DFT results

HSE06 predicts that Si4AsN3O2 (Cc) (P1 order with 31% unlike pairs) has an energy relative to the P1 order with 54% unlike pairs of -62.49 meV/atom.
r²SCAN predicts that SrAs2Se3S (P1) (P1 order with 59% unlike pairs) has an energy relative to the P1 order with 54% unlike pairs of 21.39 meV/atom.